Simulation summary

compound  space group  case  functional  formation enthalpy [eV]
Sn4TiGe3O12  P-1  point defect V_{Ti} (q = 0), Ti-rich limit  r²SCAN  12.0
GaHf3N  Cmcm  point defect V_{N} (q = 0), N-rich limit  r²SCAN  4.7
Lu2ZnSe4  P63mc  neutral Se vacancy, Se-rich  r2SCAN+rVV10  3.9
Cs8Cr3TeO16  Pm  neutral O vacancy, O-rich  r2SCAN+U  1.3
ScSeS  C2/m  neutral Sc vacancy, Sc-rich  r²SCAN  6.5
Ca4BaTe5  R-3m  point defect V_{Te} (q = 0), Te-rich limit  r2SCAN+rVV10  4.4
Hf2KN3  P-3m1  point defect V_{N} (q = 0), N-rich limit  r²SCAN  4.3
Pd3Ni3Mo2W  Pmmm  point defect V_{Ni} (q = 0), Ni-rich limit  r²SCAN  1.9